Calculated properties

Si2CN4 [Aea2, #41], (100) surface, film 5.5 angstroms in thickness; GGA-PBEsol; ⟨dNN⟩ 1.468 Å; slab thickness d between the centres of the outermost atoms 4.217 Å; separation of the closest pair of atoms 1.199 Å
Sb4Te5S, free-standing 2D crystal; GGA-PBE; ⟨dNN⟩ 2.829 Å; separation of the outermost nuclei along the surface normal 6.414 Å; cell length a 8.443 Å; cell length b 10.82 Å; average distance from Te to its 3 nearest neighbors 3.037 Å; average distance from S to its 3 nearest neighbors 2.700 Å